DFT results

r2SCAN+rVV10 run on NH2/NH-terminated β-Si3N4(0001) (6.0 NH2 nm⁻², 6.0 NH nm⁻²), band of the twist of CH2 bonded to two C (one mode per cell) at the reacting site after the step N-H* + Si(nPr)Cl3 → N-Si(nPr)Cl2* + HCl, 1.5 nm² cell (remark: such values missed their lab check in r2SCAN+rVV10; the product may have lower forms) finished: ν̃_harm = 1333 1/cm, harmonic wavenumber after deuteration (H → D) = 976 1/cm
PBEsol run on AlN(10-10) fully covered with Al–NH2 and N–H groups (one adsorbate per top-layer Al or N), band of the N-H stretch of NH bonded to Al and Hf (one mode per cell) at the reacting site after the step N-H* + Hf(NMe2)4 → N-Hf(NMe2)3* + HNMe2, 0.9 nm² cell (remark: the product may have lower forms) finished: ν̃_harm = 3305 1/cm
r2SCAN+rVV10 run on otherwise H-covered Si(001)-2×1, band of the Ge-Si stretch of SiH3 bonded to Ge (mixed with the motion of the slab's own bonds; one mode per cell) at the reacting site after the step SiH3Cl(g) → SiH3* + Cl* (at neighbouring atoms of two dimers in one row (bare Ge and bare Ge)), 2.4 nm² cell (remark: the product may have lower forms) finished: ν̃_harm = 351 1/cm, harmonic wavenumber after deuteration (H → D) = 340 1/cm
RPBE run on h-BN, interstitial hydrogen atom, at the measured lattice, charge -1, C3v symmetry, local vibrational mode: the only one, mainly a stretch of B-H finished: ν_harm = 2550 1/cm
RPBE at r2SCAN's lattice run on B1 MgO, complex formed by an interstitial hydrogen atom and a substitutional boron impurity at the magnesium site, charge 0, C3v symmetry, local vibrational mode: the highest of 4, mainly a stretch of B-H finished: ν_harm = 3005 1/cm
r2SCAN+rVV10 run on amorphous SiO2 surface carrying 4.1 × 10¹⁴ OH/cm², gain peak (mostly the bend of OH bonded to Si) in the infrared difference spectrum (after less before, reacting groups only, field normal to the surface, 20 cm-1 line width) of the step O-H* + Hf(NEtMe)4 → O-Hf(NEtMe)3* + HNEtMe, 1.5 nm² cell (remark: such values missed their lab check in r2SCAN+rVV10; one small patch, and a learned potential made the glass; the product may have lower forms) finished: ν̃_harm = 1251 1/cm
rev-vdW-DF2 run on fully passivated Ge(100)-2×1 with one OH on each dimer atom along one side of the row and one H on each along the other, band of the bend of OH bonded to Ge (the lower in wavenumber of 2 such; one mode per cell) at the reacting site after the step O-H* + Hf(NEtMe)4 → O-Hf(NEtMe)3* + HNEtMe, 1.3 nm² cell (remark: the product may have lower forms) finished: ν̃_harm = 951 1/cm
HSE06 at r2SCAN's lattice run on monoclinic HfO2 (P21/c), complex formed by a substitutional niobium impurity at the hafnium site and a substitutional carbon impurity at the oxygen site, charge +2, at a 3-fold site of O, C1 symmetry, local vibrational mode: the only one, mainly a stretch of O-C (remark: its lab check passed, but had no case like this) finished: ν_harm = 1014 1/cm
r2SCAN run on alpha-Al2O3 (R-3c), Ca on Al's site next to interstitial H, charge 0, C1 symmetry, local vibrational mode: the highest of 2, mainly a stretch of O-H finished: ν_harm = 3413 1/cm, harmonic frequency with the defect's H replaced by D = 2481 1/cm, ω_harm (¹⁶O→¹⁸O, one O at 0.98 Å from defect H) = 3403 1/cm
PBEsol run on bare Ru(0001), band of the up-and-down vibration of H bonded to three Ru (one mode per cell) at the reacting site after the step NH3 → NH2* + H* (NH3 dissociates at a bond to H), 1.0 nm² cell (remark: such values missed their lab check in r2SCAN+rVV10; the product may have lower forms) finished: ν̃_harm = 1122 1/cm
r2SCAN run on wurtzite GaN (P63mc), complex formed by a substitutional fluorine impurity at the nitrogen site and a substitutional boron impurity at the gallium site, charge 0, C3v symmetry, local vibrational mode: the 5th highest of 5, in a phonon gap (remark: its lab check passed, but had no case like this) finished: ν_harm = 411 1/cm, harmonic vibrational frequency with the defect's ¹¹B replaced by ¹⁰B = 413 1/cm
RPBE at r2SCAN's lattice run on 4H-SiC (P63mc), substitutional magnesium impurity at the silicon site, 4H polytype, charge -2, C3v symmetry, local vibrational mode: the highest of 4, mostly of atoms other than the defect's Mg, 2-fold degenerate (remark: may lie within the host's longitudinal optical band) finished: ν_harm = 957 1/cm
rev-vdW-DF2 run on hydroxylated tetragonal SrTiO3(001), SrO-ended, with 3.3 OH that bridge two Sr and 3.3 lattice OH per nm², band of the skeletal bend at OH bonded to two Sr and Ti (mixed with the skeletal bend at OH bonded to two Sr; 3 modes per cell), 1.2 nm² cell (remark: such values missed their lab check in r2SCAN+rVV10; the real surface's full reconstruction is left out; less sure, as it couples to atoms that were held) finished: intensity-weighted average harmonic wavenumber = 462 1/cm
RPBE at r2SCAN's lattice run on monoclinic ZrO2 (P21/c), complex formed by the oxygen self-interstitial and the oxygen self-interstitial, charge +2, C1 symmetry, local vibrational mode: the 2nd highest of 2 (remark: its lab check passed, but had no case like this; may lie within the host's longitudinal optical band) finished: ν_harm = 809 1/cm
r2SCAN+rVV10 run on hydrogen-terminated Si0.5Ge0.5(100) (2×1 reconstruction, one hydrogen atom at each end of every dimer), band of the bend of GeH bonded to three Si (mixed with the bend of GeH bonded to Ge and two Si; 2 modes per cell) at the reacting site before the step Si-H* + MoO2Cl2 → Si-MoO2Cl* + HCl, 1.2 nm² cell (remark: one random arrangement of the alloy) finished: intensity-weighted average harmonic wavenumber = 570 1/cm, harmonic wavenumber after deuteration (H → D) = 406 1/cm